First-principles data

When Hg3ZrS2Cl6 [P-3m1] is calculated with r2SCAN+rVV10, the electrons per atom (filled shells, Hg 5d) is 9.9, the band centre from the valence band top (filled shells, Hg 5d) is -5.41 eV, the electrons per atom (filled shells, Zr 4d) is 2.4, the electrons per atom (filled shells, S 3p) is 4.7, the band centre from the valence band top (filled shells, S 3p) is -1.97 eV and the electrons per atom (filled shells, Cl 3p) is 5.5.
When Y4GeSe3 [Cmmm] is calculated with r2SCAN, the interband ε2 (3 eV) is 6.1 and the interband ε2 (5 eV) is 6.9.